First-principles data

CaB2HfO6 in R-3c
functional: SCAN+rVV10
computed minimum vertical band gap: 5.784 eV

YNi2Ge2 in I4/mmm
functional: AM05
cell volume per atom: 15.7 Å3/atom

Rb2CdF4 in I4/mmm, (001) plane strained biaxially by -0.8%
functional: SevenNet-0 (machine-learned potential)
total energy per atom referenced to zero strain: 0.599 meV atom⁻¹
average in-plane normal stress (+ tensile, − compressive): -0.608 GPa

CdSnSeTe in R-3m, keeping the PbSnSeTe lattice
functional: DFT-PBEsol
remark: without LO-TO splitting
top zone-centre optical mode: 125 1/cm